Q: What does the RPA on formation and cohesion (on r2SCAN's orbitals) give for CaTi₄Rh₅ [P4/mmm, tetragonal]?
A: The cohesive energy in the random-phase approximation is 5.49 eV per atom.

Q: What does the RPA on formation and cohesion (on r2SCAN's orbitals) give for Zr8N7 [C2/m]?
A: The cohesive energy in the random-phase approximation is 7.14 eV per atom.

Q: What does the RPA on formation and cohesion (on r2SCAN's orbitals) give for Ti5O2 [C2/c]?
A: The cohesive energy in the random-phase approximation is 5.63 eV per atom.

Q: What does the RPA on formation and cohesion (on r2SCAN's orbitals) give for InSnSb [P3m1]?
A: The cohesive energy in the random-phase approximation is 2.85 eV per atom.

Q: What does the RPA on formation and cohesion (on r2SCAN's orbitals) give for ordered Hf₀.₂₅Ti₀.₇₅N [Cmmm, orthorhombic]?
A: The cohesive energy in the random-phase approximation is 6.66 eV per atom.

Task: estimate the the RPA on formation and cohesion (on r2SCAN's orbitals) result for TiNiSb [F-43m].
Answer: cohesive energy in the random-phase approximation 4.39 eV per atom

Task: estimate the the RPA on formation and cohesion (on r2SCAN's orbitals) result for CaTi₂N₃ [P3̄m1, trigonal].
Answer: cohesive energy in the random-phase approximation 5.72 eV per atom